Calculated properties

Calculations on a free-standing (111) slab of monoclinic (P21/c) HfO2 with 6 cation layers (unpassivated, 1 Ti on Hf sites per 49 Å² surface cell, dopants in the central layers) with PBEsol on r2SCAN+rVV10 geometries (remark: not checked against measurements) yield a dopant formation energy with rutile TiO2 as source and monoclinic HfO2 as sink of 0.247 eV per Ti and an absolute value of the change in the vacuum potential jump on dopant incorporation of 0.19 eV.